## the reaction HfBr4* → HfBr3* + Br* on Si-terminated HfSi(210) (axes b < c < a)
rev-vdW-DF2 results
breaking Hf-Br bond distance at the TS: 3.53 Å
ν‡ (magnitude of the imaginary frequency, fixed slab): 69 cm-1
q_Bader(ads) at the TS: -0.79 e
change in forward activation energy on including zero-point energy: -0.01 eV

## amorphous In-Ga-O with In:Ga = 1:2, O atom (bonded to 3 In and 1 Ga at 2.02 to 2.32 Å), defect-free, quenched sample 5
LAK on r2SCAN geometries results
remark: such values missed their lab check; a learned potential made the glass; the sign means little, as η is near 1
¹⁷O quadrupole coupling constant (C_Q): 1.90 MHz